Simulation summary

[the Wannier-Mott model (on r²SCAN's masses and permittivity)] rock-salt calcium polonide (remark: by the Wannier-Mott model): binding energy Eb of the lowest singlet exciton (G₀W₀ bands) = 0.0264 eV
[DFT-r2SCAN] Li2Ni(CO3)2 (P2_1/c, monoclinic) (remark: the magnetic order is undecided): maximum on-site magnetic moment = 1.64 μ_B, μ_0M_s = 0.21 T, energy gain of the FM state over the most stable alternative spin configuration = 0.0 meV per magnetic atom
[derived from the RPA on the spins' coupling (on r²SCAN+U's orbitals)] NiSO4 (Cmcm): EFM − E_AFM for the lowest antiparallel configuration (RPA) = 7 meV per magnetic atom
[r²SCAN+rVV10] SrMg2N2 (P-3m1, trigonal): heat of formation = -0.93 eV atom⁻¹
[DFT-r2SCAN] BiMg2FeO6 (R3, rhombohedral): maximum on-site magnetic moment = 3.86 μ_B, μ_0M_s = 0.00 T, energy gain of the FM state over the most stable alternative spin configuration = -2 meV per magnetic atom
[DFT-r2SCAN] KSi3As3 (Pbam, orthorhombic): ρ = 3.23 g/cc, energy relative to the most stable decomposition products = -53 meV/atom, cohesion energy = 3.69 eV atom⁻¹
[r²SCAN+DMFT at 600 K, paramagnetic] TaMoO5 (C2/c, monoclinic): DMFT long-time local moment along one axis in the paramagnetic state, maximum over sites = 0.93 μ_B
[DFT-r2SCAN] ferrous oxide (FeO) (C2/c, monoclinic), (31-1) surface: ionisation energy = 3.43 eV